Calculated properties

According to r2SCAN, Zr at the Σ7 (0001) twist grain boundary in hcp Ru (substituting on the most open Ru site, one solute atom per 1.33 nm²) (remark: this method missed its lab check) has a solute segregation energy, referenced to a substitutional site in bulk Ru (negative values favour segregation) of -0.62 eV.